Computed values

With HSE06, we obtain for a Cd1 Na1 O4 V1(010) slab in Cmcm, orthorhombic (terminated by 2 O, with Na beneath, from the bulk band edges) an ionisation energy of 8.18 eV. Calculations on an ordered ZnTe₀.₁₂₅Se₀.₈₇₅(100) slab in F-43m, cubic (terminated by half a layer of Zn, with 4 Se beneath and, on the other side, terminated by half a layer of Zn, with TeSe₃ beneath) with r²SCAN yield an average surface energy of 0.55 J m⁻² and a mean tensile surface stress τ (in-plane average) of -0.2 N/m. Calculations on In on Cd's site in Mg2HgCdS4 in I-42m with DD-RSH-CAM yield a (1+/0) CTL above the VBM of 3.24 eV and a (1+/0) CTL below the CBM of 0.04 eV. Calculations on an O8 Pb1 Se2 Tl2(11-20) slab in R-3m, rhombohedral (terminated by 2 O, with Tl₂PbSe₂O₄ beneath) with r²SCAN+rVV10 yield an O surface-atom displacement along the outward normal, referenced to the slab center of 0.06 angstrom.